Computed values

At the PET-MAD-S 1.6 (machine-learned potential) level, F4 Li1 Na3 in No. 221 (remark: doubtful: the cell and its end members may not have kept one structure) shows an excess enthalpy over a mechanical mixture of Fm-3m LiF and Fm-3m NaF of 50.82 meV/atom.